First-principles data

When AlSi2Y2 (space group P4/mbm) is calculated with DFT (r2SCAN), the states at the Fermi level is 0.28 per eV per atom.
When AlCa2Pd2 (space group Fdd2) is calculated with DFT (r2SCAN), the states at the Fermi level is 0.45 per eV per atom.
We ran DFT (r2SCAN) on As5GeSc6 (space group C2/m) and found that its states at the Fermi level is 0.22 per eV per atom.
We ran DFT (r2SCAN) on Ti5Au6Al (space group Immm) and found that its states at the Fermi level is 0.57 per eV per atom.
We ran DFT (r2SCAN) on Rh2PtGe (space group Cmcm) and found that its states at the Fermi level is 0.80 per eV per atom.
When Ru2V3W (space group Cmmm) is calculated with DFT (r2SCAN), the states at the Fermi level is 0.84 per eV per atom.
When Ga3Y3Zn8 (space group Immm) is calculated with DFT (r2SCAN), the states at the Fermi level is 0.35 per eV per atom.
We ran r²SCAN+U on Ca2NiO6Ru (space group C2/m) and found that its states at the Fermi level is 0.47 per eV per atom.